BaSr2Y6O12 in P-6, (10-10) surface, ending in O over O and Sr, from the bulk band edges | DFT-HSE06 | electron affinity (EA): 1.76 eV
monoclinic GaAl₂P₃ in Cc, P_Al, Wyckoff position 4a at (0.5, 0.08, 0.5), chemical potentials most favourable to the defect | r2SCAN with HSE06 band edges | formation energy at the VBM for charge state +2: -0.64 eV | formation energy at the VBM for charge state +1: 0.63 eV | formation energy at the VBM for charge state 0: 2.14 eV | formation energy at the VBM for charge state -1: 4.33 eV | formation energy at the VBM for charge state -2: 6.96 eV
CdI2-type germanium diiodide (101̄1) in P3̄m1, outermost layer I, subsurface Ge, from the bulk band edges | DFT-HSE06 | electron affinity (EA): 3.71 eV
rutile SnO2 in P42/mnm, Pd on Sn's site | DFT-HSE06 (remark: further charges may be stable) | E(+1/0) - E_VBM: 0.19 eV | E_CBM - E(+1/0): 2.65 eV | E(0/-1) - E_VBM: 2.84 eV | E_CBM - E(0/-1): 0.00 eV
V-phase Sc₂AlSi₂ (110), outermost layer half a layer of Al, subsurface Sc | DFT-r2SCAN | surface formation energy: 1.48 J/m2
Y3ZrO6 in R-3, (21-31) surface, ending in O over Zr, from the bulk band edges | DFT-r2SCAN | electron affinity (EA): 2.58 eV
tetragonal Ho₂Cu₂In (100) in P4/mbm, outermost layer Ho, subsurface Cu | DFT-r2SCAN | surface formation energy: 1.43 J/m2
tetragonal SrZrO3 in I4/mcm, Zr on Sr's site | DD-RSH-CAM (remark: further charges may be stable; The perfect crystal gains by a distortion that a defect or a carrier set off in another calculation, so it is probably unstable at 0 K, and these numbers are for the undistorted form) | E(+2/+1) - E_VBM: 5.29 eV | E_CBM - E(+2/+1): 1.19 eV | E(+1/0) - E_VBM: 5.83 eV | E_CBM - E(+1/0): 0.66 eV